Calculations on holes in TiAsTe [Immm] with r2SCAN + spin-orbit coupling (remark: The undoped crystal's own electrons and holes change the coefficient by 10 μV/K or more up to 10²¹ per cm³ at 300 K, up to 10²¹ at 600 K and up to 10²¹ at 900 K, and the second set's often at heavier doping and lower temperature too. Those values, of which some even have their sign reversed, hang on the overlap, and on giving electrons and holes the same relaxation time. r2SCAN can close a real gap. HSE06 gives these bands no gap) yield a Seebeck coefficient at 300 K (doping 1e+18 per cm³) of 11 μV/K, a Seebeck coefficient at 300 K (doping 1e+19 per cm³) of 12 μV/K, a Seebeck coefficient at 300 K (doping 1e+20 per cm³) of 13 μV/K and a Seebeck coefficient at 300 K (doping 1e+21 per cm³) of 14 μV/K.
With r2SCAN + spin-orbit coupling, we obtain for hole-type charge carriers in cubic perovskite RbPbCl₃ [Pm3̄m, #221] a Seebeck coefficient at 300 K (doping 1e+18 per cm³) of 266 μV/K, a Seebeck coefficient at 300 K (doping 1e+19 per cm³) of 103 μV/K and a Seebeck coefficient at 300 K (doping 1e+20 per cm³) of 31 μV/K.
Calculations on electron transport in Ba₄AgAuO₆ [Cmcm, #63] with r2SCAN + spin-orbit coupling yield a Seebeck coefficient at 300 K (doping 1e+18 per cm³) of -628 μV/K, a Seebeck coefficient at 300 K (doping 1e+19 per cm³) of -430 μV/K, a Seebeck coefficient at 300 K (doping 1e+20 per cm³) of -241 μV/K and a Seebeck coefficient at 300 K (doping 1e+21 per cm³) of -90 μV/K.
Calculations on electron transport in MgZnO₂ [Pmc2₁, #26] with HSE06 + spin-orbit coupling yield a Seebeck coefficient at 300 K (doping 1e+18 per cm³) of -347 μV/K, a Seebeck coefficient at 300 K (doping 1e+19 per cm³) of -163 μV/K and a Seebeck coefficient at 300 K (doping 1e+20 per cm³) of -45 μV/K.